Simulation summary

With r²SCAN, we obtain for Zr₃ScN in Pm3̄m, No. 221 an interband ε2 at 0.5 eV of 69, an interband ε2 at 0.75 eV of 46, an interband ε2 at 1 eV of 28, an interband ε2 at 1.25 eV of 21, an interband ε2 at 1.5 eV of 22 and an interband ε2 at 2 eV of 15. With r2SCAN+rVV10, we obtain for C₁₃H₁₅AlN₂ in P1̄, No. 2 an E above hull of 198 meV/atom, an atomisation energy per atom of 4.88 eV atom⁻¹ and a crystal density of 1.34 g/cm^3. Calculations on SnHfLiS₄ in Imma, No. 74 with r²SCAN yield an EFG Vzz (Li) of -0.02 ×10²¹ V/m², an EFG Vzz (Hf) of -9.03 ×10²¹ V/m², an EFG asymmetry parameter η at the Hf site of 0.00, a magnitude of CQ(Hf) of 736 MHz, a highest-frequency Hf NQR line of 158 MHz and an EFG Vzz (Sn) of 2.14 ×10²¹ V/m². With r2SCAN+U+rVV10, we obtain for InVI4 in C2/m an orbital-resolved DOS at EF for In 5s (eV⁻¹ per In atom) of 0.59, an orbital-resolved DOS at EF for In 5p (eV⁻¹ per In atom) of 0.010, an orbital-resolved DOS at EF for V 3d (eV⁻¹ per V atom) of 0.10 and an orbital-resolved DOS at EF for I 5p (eV⁻¹ per I atom) of 0.18. With r2SCAN+rVV10, we obtain for Sb₂Se in Cmm2, No. 35 an interband ε2 at 3 eV of 13 and an interband ε2 at 5 eV of 4.1. Calculations on CrNiTeO₆ in P3̄1c, No. 163 with r2SCAN+U yield a DOS at the Fermi level (SOC included) of 0.04 per eV per atom. Calculations on C₂₀H₂₄As₂Cl₂O₄S₄ in P1̄, No. 2 with r2SCAN+rVV10 yield a DOS effective mass md* of the conduction band of 4.3 m₀, an effective density of states in the conduction band at 300 K of 2.2e+20 cm⁻³, a gap to the next-higher conduction band of 0.01 eV, a hole effective mass of 10 m₀, a hole density-of-states effective mass of 8.2 m₀ and a NV (300 K) of 5.9e+20 cm⁻³. Calculations on Na3Ag3W2O6F6 in R-3 with HSE06 yield a theoretical electronic band gap of 4.02 eV. With r2SCAN+U+rVV10, we obtain for CsNaV2Cl8 in R-3 a nearest-neighbour V–Cl distance of 2.23 Å, a nearest-neighbour Na–Cl distance of 2.78 Å and a nearest-neighbour Cs–Cl distance of 3.65 Å. With r²SCAN, we obtain for MgCa₂Sr₃ in Cmmm, No. 65 a ħω_p of 2.47 eV, a square root of the mean-square Fermi velocity of 2.92 ×10⁵ m/s, a bulk resistivity × electron mean free path of 26.1 ×10⁻¹⁶ Ω m², a minimum plasma frequency of 2.19 eV, a maximum plasma frequency of 2.62 eV and a ρλ product along the best axis of 23.5 ×10⁻¹⁶ Ω m². With r2SCAN+rVV10, we obtain for the 121Sb Mössbauer effect in NiBaSb in P2₁3, No. 198 an isomeric shift of Sb referred to InSb of 1.59 mm/s, a Sb Mössbauer quadrupole coupling constant e²qQ of -1.56 mm/s, an EFG Vzz (Sb) of 3.55 ×10²¹ V/m² and an EFG asymmetry parameter η at the Sb site of 0.00. Calculations on Zn₆CuFe in P4/mmm, No. 123 with r²SCAN yield a compression modulus of 116 GPa. Calculations on Mn(C3H6O)2(SCN)2 in P-1 with r2SCAN+rVV10 yield a C11 of 45.0 GPa, a C12 of 4.8 GPa, a C13 of 7.3 GPa, a C22 of 19.1 GPa, a C23 of 8.9 GPa and a C33 of 19.1 GPa. Calculations on quadruple perovskite Sn₄Cu₃SrO₁₂ with r²SCAN yield an absolute local spin moment on Cu including SOC of 0.67 Bohr magnetons and a net μ_spin (SOC) of 2.99 μB per formula unit. With r2SCAN+rVV10, we obtain for SnOF₂ in Pca2₁, No. 29 (remark: elastically unstable) a crystal density of 5.73 g/cm^3. When SnOF2 (cubic) is measured, the density is 4.77 g/cm³. With r²SCAN, we obtain for TaNa₂RbO₄ in I4̄2m, No. 121 a m* of holes parallel to the (001) plane of 5.8 m₀ and an effective mass of holes in the c direction of 12 m₀.